First-principles data

[transition-state theory on HSE06-D3(BJ)//r2SCAN+rVV10] bare amorphous HfO2, reaction HfCl4 → HfCl3* + Cl*, 1.19 nm² cell, gas at 10 Pa (remark: r2SCAN+rVV10 missed its lab check on sticking probabilities; an unconfirmed saddle; one patch of a glass that a learned potential made; other bonds change too; with estimated vibrations): log kb (base 10, backward reaction, s⁻¹) at 250 °C = 9.6
[transition-state theory on optB88-vdW//r2SCAN+rVV10] amorphous TiO2 with 4.1×10¹⁴ OH/cm², reaction O-H* + MoCl5 → O-MoCl4* + HCl at a full inhibitor layer of bis(dimethylamino)dimethylsilane (bound by SiMe2(NMe2)2 + H* → SiC4H12N* + C2H7N; 2.0 per nm²), 1.46 nm² supercell, gas pressure 10 Pa (remark: not checked against measurements; one patch of a glass that a learned potential made; with estimated vibrations): log kb (base 10, backward reaction, s⁻¹) at 400 °C = 10.2, log10 γ (γ = reaction probability per collision) at 400 °C = -1.5
[transition-state theory on rev-vdW-DF2//r2SCAN+rVV10] bare Ru(0001) slab, reaction RuO4 → RuO3* + O* at a full inhibitor layer of thiophene (bound by thiophene → C4H4S*; 2.5 per nm²), 1.57 nm² supercell, gas pressure 10 Pa (remark: not checked against measurements; an unconfirmed saddle; other bonds change too; with estimated vibrations): log kb (base 10, backward reaction, s⁻¹) at 250 °C = 4.5
[transition-state theory on rev-vdW-DF2//r2SCAN+rVV10] bare Cu(111) slab, reaction Hf(NMe2)4 → C8H23HfN4* + H* (by C-H scission; Hf(NMe2)4 = tetrakis(dimethylamido)hafnium) at a full inhibitor layer of pivalic acid (bound by tBuCOOH → C5H9O2* + ½ H2; 3.4 per nm²), less one molecule per cell,, 1.48 nm² supercell, gas pressure 10 Pa (remark: not checked against measurements; no path to this product was searched; the inhibitors move aside, over an unknown barrier; with estimated vibrations): log kb (base 10, backward reaction, s⁻¹) at 250 °C = 6.7
[transition-state theory on r2SCAN+rVV10] bare W(110) slab, reaction MoCp2H2 → MoH(C5H5)2* + H* (MoCp2H2 = bis(cyclopentadienyl)dihydridomolybdenum) at a full inhibitor layer of acetylacetone (enol) (bound by Hacac → C5H7O2* + ½ H2; 2.7 per nm²), less one molecule per cell,, 1.48 nm² supercell, gas pressure 10 Pa (remark: not checked against measurements; an unconfirmed saddle; with estimated vibrations): log kb (base 10, backward reaction, s⁻¹) at 250 °C = 12.4, log10 γ (γ = reaction probability per collision) at 250 °C = 0.0
[transition-state theory on ωB97M-V//r2SCAN+rVV10] a-Si3N4 with an areal density of 4.3 per nm² for NH2 and 4.3 per nm² for NH, reaction N-H* + SiPh(OMe)3 → N-SiPh(OMe)2* + MeOH (SiPh(OMe)3 = trimethoxy(phenyl)silane), 1.16 nm² supercell, gas pressure 10 Pa (remark: r2SCAN+rVV10 missed its lab check on sticking probabilities; its edge-sharing tetrahedra may be unusually reactive; one patch of a glass that a learned potential made; the slab has a lower form): log kb (base 10, backward reaction, s⁻¹) at 250 °C = 2.1, log10 γ (γ = reaction probability per collision) at 250 °C = -11.0
[transition-state theory on rev-vdW-DF2//r2SCAN+rVV10] bare TiN(100), reaction MoF6 → MoF6* (between the inhibitors) at a full inhibitor layer of ethanol (bound by EtOH → C2H5O* + ½ H2; 6.7 per nm²), 1.78 nm² cell, gas at 10 Pa (remark: not checked against measurements; each molecule is taken to wait as the bound ion; from a constrained structure, not a true saddle; the top may be a constrained point on the way into the layer; with estimated vibrations): log kb (base 10, backward reaction, s⁻¹) at 400 °C = 3.4
[transition-state theory on rev-vdW-DF2//r2SCAN+rVV10] bare Mo(110), reaction HfCp2Cl2 → C10H9Cl2Hf* + H* (by C-H scission; HfCp2Cl2 = dichlorobis(cyclopentadienyl)hafnium), 1.12 nm² cell, gas at 10 Pa (remark: this method missed its lab check on sticking probabilities; from a constrained structure, not a true saddle; with estimated vibrations): log kb (base 10, backward reaction, s⁻¹) at 250 °C = -5.3, log10 γ (γ = reaction probability per collision) at 250 °C = 0.0
[transition-state theory on ωB97M-V//r2SCAN+rVV10] amorphous Al2O3 with 7.2 OH per nm², reaction O-H* + GaCl3 → O-GaCl2* + HCl, 1.11 nm² cell, gas at 10 Pa (remark: r2SCAN+rVV10 missed its lab check on sticking probabilities; one patch of a glass that a learned potential made; other bonds change too; the saddle covers only part of the step; the slab has a lower form; with estimated vibrations): log kb (base 10, backward reaction, s⁻¹) at 250 °C = 10.3, log10 γ (γ = reaction probability per collision) at 250 °C = 0.0
[transition-state theory on r2SCAN+rVV10] bare Pt(111), reaction HfCl4 → HfCl3* + Cl* at a full inhibitor layer of butanethiol (bound by BuSH → C4H9S* + ½ H2; 5.4 per nm²), less one molecule per cell,, 1.67 nm² cell, gas at 10 Pa (remark: not checked against measurements; from a constrained structure, not a true saddle; the inhibitors move aside, over an unknown barrier; the top may be a constrained point on the way into the layer; with estimated vibrations): log kb (base 10, backward reaction, s⁻¹) at 250 °C = 9.4, log10 of the forward rate per site in s⁻¹ at 250 °C, ignoring the reverse reaction = 4.0
[transition-state theory on optB88-vdW//r2SCAN+rVV10] hydroxylated (-111) surface of monoclinic ZrO2, with 4.5 bridging OH groups per nm², reaction O-H* + HfCp2Cl2 → O-Hf(C5H5)Cl2* + CpH (HfCp2Cl2 = dichlorobis(cyclopentadienyl)hafnium), 1.33 nm² supercell, gas pressure 10 Pa (remark: r2SCAN+rVV10 missed its lab check on sticking probabilities; a higher saddle may lie on the way; a lower path may exist; other bonds change too; with estimated vibrations): log kb (base 10, backward reaction, s⁻¹) at 250 °C = 8.6, log10 γ (γ = reaction probability per collision) at 250 °C = -2.0
[transition-state theory on HSE06-D3(BJ)//r2SCAN+rVV10] amorphous SiO2 with 4.1×10¹⁴ OH/cm², reaction [C4H9O3P]H* + Mo(NtBu)2(NMe2)2 → [C4H9O3P]Mo(NtBu)2(NMe2)* + HNMe2 (Mo(NtBu)2(NMe2)2 = bis(tert-butylimido)bis(dimethylamido)molybdenum) at a full inhibitor layer of butylphosphonic acid (bound by BuPO3H2 + OH* → PC4H10O3* + H2O; 3.4 per nm²), less one molecule per cell,, 1.45 nm² supercell, gas pressure 10 Pa (remark: not checked against measurements; a chelated product may be lower; a lower path may exist; from a constrained structure, not a true saddle; one patch of a glass that a learned potential made; the slab has a lower form; the top may be a constrained point on the way into the layer; with estimated vibrations): log kb (base 10, backward reaction, s⁻¹) at 250 °C = 0.5
[transition-state theory on r2SCAN+rVV10] AlN(0001) surface terminated by NH2 on three quarters of the top Al and by NH3 on the remaining quarter, reaction N-H* + Hf(MeCp)2Me2 → N-Hf(MeCp)2Me* + CH4 (with that N pulled off the surface in the product's settled form, so that the unit has no bond to the surface; Hf(MeCp)2Me2 = dimethylbis(methylcyclopentadienyl)hafnium), 1.00 nm² supercell, gas pressure 10 Pa (remark: this method missed its lab check on sticking probabilities; a product has no bond to the surface, and might desorb; the polar slab has an unscreened field; the saddle covers only part of the step): log kb (base 10, backward reaction, s⁻¹) at 250 °C = -3.7
[transition-state theory on rev-vdW-DF2//r2SCAN+rVV10] Cu2O(100) model of the Cu native oxide, with 5.6 bridging OH sites per nm², reaction [C2H5O]* + HfCl4 → Cl* + [C2H5O]HfCl3 at a full inhibitor layer of ethanol (bound by EtOH + OH* → C2H5O* + H2O; 5.6 per nm²), 1.43 nm² supercell, gas pressure 10 Pa (remark: not checked against measurements; a higher saddle may lie on the way; an unconfirmed saddle; other bonds change too; with estimated vibrations): log kb (base 10, backward reaction, s⁻¹) at 250 °C = -4.0
[transition-state theory on optB88-vdW//r2SCAN+rVV10] bare Co(0001) slab, reaction [C2H3O2]* + HfCl4 → Cl* + [C2H3O2]HfCl3* at a full inhibitor layer of acetic acid (bound by AcOH → C2H3O2* + ½ H2; 6.8 per nm²), 1.47 nm² supercell, gas pressure 10 Pa (remark: not checked against measurements; from a constrained structure, not a true saddle; the top may be a constrained point on the way into the layer; with estimated vibrations): log kb (base 10, backward reaction, s⁻¹) at 250 °C = 7.0, log10 of the forward rate per site in s⁻¹ at 250 °C, ignoring the reverse reaction = 4.1
[transition-state theory on optB88-vdW//r2SCAN+rVV10] amorphous MoO3 with 4.1 OH per nm² (a model of molybdenum's native oxide), reaction MoF6 → MoF5* + F* (with one of the surface's OH pulled off it and onto the Mo, so that the unit has no bond to the surface), 1.46 nm² cell, gas at 10 Pa (remark: r2SCAN+rVV10 missed its lab check on sticking probabilities; a product has no bond to the surface, and might desorb; from a constrained structure, not a true saddle; one patch of a glass that a learned potential made; with estimated vibrations): log kb (base 10, backward reaction, s⁻¹) at 250 °C = 6.0